crystal, system, functional, remark, result
H-passivated Si(111), "reaction Cl(g) + H* → HCl(g) (abstraction by a radical) at a surface Si atom, A_cell = 1.15 nm²", HSE06-D3(BJ)//r2SCAN+rVV10 with a CCSD(T) cluster correction, not checked against measurements; other bonds change too, "energy of reaction ΔE_r (reactants and products both separated) -0.96 eV; net energy change for adsorption plus surface reaction, starting from separated reactants and excluding product desorption -1.09 eV; E_des of the gas-phase product 0.13 eV"
"bare, unpassivated (-111) surface of the monoclinic polymorph of ZrO2", "Cl atom (bonded to Al) of intact adsorbed AlCl3, at a coverage of 0.75/nm²", PBEsol ΔSCF on r2SCAN+rVV10 geometries, "its lab check passed, but had no case like this; at best metastable, as a reacted form is lower", binding energy E_b of the chlorine 2p3/2 level with respect to the vacuum level of the surface without adsorbates (calibrated to one measured line) 204.04 eV
amorphous Ga-Zn-O with Ga:Zn = 2:1, "Ga atom (bonded to 4 O; 3.00 Å from the defect) at interstitial H (charge +1; as a hydroxyl; nearest metals Ga at 2.4 Å, Zn at 2.5 Å, Zn at 2.6 Å, Ga at 2.7 Å and Ga at 3.0 Å)", HSE06 on r2SCAN geometries, such values missed their lab check; a learned potential made the glass; includes a lasting rearrangement of the glass, quadrupole interaction constant C_Q of the ⁷¹Ga nucleus -7.1 MHz
SiHCl3 on Si-terminated tetragonal WSi2(112) in the presence of preadsorbed oxygen (12.9 × 10¹⁴ atoms/cm²), slab cell with a surface area of 1.24 nm², rev-vdW-DF2, the surface itself rearranges; may include a further rebuilding of the surface, d_max(Cl-Si) within the adsorbate 2.07 Å; Si–H bond length in the adsorbate 1.47 Å